Computed values

Ga vacancy near the HfO₂/GaN(0001) interface, GaN side of interface 2, the N-face (000-1) of GaN facing HfO₂, 4.2 Å in, 4 N neighbours / HSE06 (remark: one site in one model; this method missed its lab check) / vertical level above valence band of GaN (charge -2 to -3) 2.81 eV / relaxation energy after the vertical transition (charge -2 to -3) 0.79 eV / vertical level above valence band of GaN (charge -3 to -2) 1.38 eV / relaxation energy after the vertical transition (charge -3 to -2) 0.64 eV / mass-weighted displacement ΔQ between the charge states (-2/-3) 2.3 amu^½ Å